{"formula": "zinc-blende BN", "case": "vanadium substitutional on boron, charge 0, spin 1, about Td symmetry, nucleus: B with 4 N at 1.56 Å, 3.61 Å from the atom with the most spin, mean of 6 alike", "xc": "HSE06 hybrid DFT", "nuclear quadrupole coupling constant of ¹¹B [MHz]": -0.05, "spin-up minus spin-down electron count in the atom's Voronoi cell [electrons]": 0.000}
{"formula": "beta-Si₃N₄", "case": "pair made of a hafnium substitutional on silicon and a boron substitutional on silicon, charge 0, spin 1/2, about Cs symmetry, nucleus: B with 4 N at 1.56 to 1.69 Å, part of the defect, 1.59 Å from the atom with the most spin", "xc": "r2SCAN on HSE06 geometries", "nuclear quadrupole coupling constant of ¹¹B [MHz]": -0.81, "spin-up minus spin-down electron count in the atom's Voronoi cell [electrons]": -0.013}